{"compound": "AgMgVO4", "space_group": "Pnma", "system": "holes", "method": "HSE06+SOC", "highest power factor over relaxation time (300 K) [×10¹⁰ W/(m K² s)]": 24, "highest power factor over relaxation time (600 K) [×10¹⁰ W/(m K² s)]": 36, "highest power factor over relaxation time (900 K) [×10¹⁰ W/(m K² s)]": 41}
{"compound": "Ag2 Ba3 Te4", "space_group": "C2/m", "system": "hole carriers", "method": "HSE06+SOC", "highest power factor over relaxation time (300 K) [×10¹⁰ W/(m K² s)]": 5.7, "highest power factor over relaxation time (600 K) [×10¹⁰ W/(m K² s)]": 16, "highest power factor over relaxation time (900 K) [×10¹⁰ W/(m K² s)]": 25}